Computed values

compound, symmetry, method, result
Mo₂S₄V, "C2/c, monoclinic", r2SCAN, effective mass of conduction electrons along a direction inclined 16° to the reciprocal lattice vector a* 2.0 m_0; electron effective mass along [010] 2.6 m_0; electron effective mass along a direction 16° from [001] 5.5 m_0
Bi₆Cr₂O₁₅, "Ccc2, orthorhombic", r2SCAN, c-axis electron effective mass 2.1 m_0; electron effective mass along [010] 12 m_0; m_e* along a 16 m_0
C₁₁H₁₁NO₅Zn, "P2₁, monoclinic", r²SCAN+rVV10, electron effective mass along [010] 11 m_0; electron effective mass along a direction 14° from [001] 22 m_0
C₁₅H₁₁FO, "Cc, monoclinic", r²SCAN+rVV10, electron effective mass along [010] 2.1 m_0; c-axis electron effective mass 6.2 m_0
AcB₂O₆Rb₃, "P3̄m1, trigonal", r2SCAN, in-plane electron effective mass m*_ab 0.58 m_0; c-axis electron effective mass 0.39 m_0
FS₂ScSr, "P4/mmm, tetragonal", r2SCAN, in-plane electron effective mass m*_ab 0.29 m_0; c-axis electron effective mass 3.0 m_0
F₅FeNaORb₂, "I4mm, tetragonal", r²SCAN+U, in-plane electron effective mass m*_ab 6.6 m_0; c-axis electron effective mass 2.6 m_0
Br₆LiOsRb, "P312, trigonal", r²SCAN+rVV10, in-plane electron effective mass m*_ab 7.2 m_0
CsPbInBr6, P312, r²SCAN+rVV10, in-plane electron effective mass m*_ab 1.2 m_0; c-axis electron effective mass 0.86 m_0
HfRb₂Se₃, "Cmcm, orthorhombic", r²SCAN+rVV10, c-axis electron effective mass 0.23 m_0; m_e* along a 2.3 m_0; electron effective mass along [010] 8.0 m_0
K2PuF7, C2/c, r2SCAN, electron effective mass along [010] 12 m_0; electron effective mass at 16° from the a axis 48 m_0
CeNa₃Pu₃S₈, "R3̄m, rhombohedral", r²SCAN+rVV10, in-plane electron effective mass m*_ab 50 m_0
K2LiSnF6, R-3m, r2SCAN, in-plane electron effective mass m*_ab 0.99 m_0; c-axis electron effective mass 6.2 m_0
CaCuPmSe₃, "P2₁/m, monoclinic", r²SCAN+rVV10, electron effective mass along [010] 0.28 m_0; m_e* along a 0.38 m_0
C₁₆H₁₄Cl₂Mo₂N₆O₅, "P1̄, triclinic", r²SCAN+rVV10, effective mass of electrons at an angle of 14° to the normal of the ab plane 4.6 m_0; effective electron mass along a direction 14° from [010] 25 m_0
GeK₂MnTe₄, "I4̄2m, tetragonal", r²SCAN+rVV10, in-plane electron effective mass m*_ab 0.38 m_0; c-axis electron effective mass 0.42 m_0